First-principles data

Calculations on R-3m CdCl2(0001) on I-42d AgGaTe2(101) with r2SCAN+rVV10 with HSE06 band edges yield an Ev(CdCl2) - Ev(AgGaTe2) of -3.74 eV and an Ec(CdCl2) - Ec(AgGaTe2) of 0.0585 eV.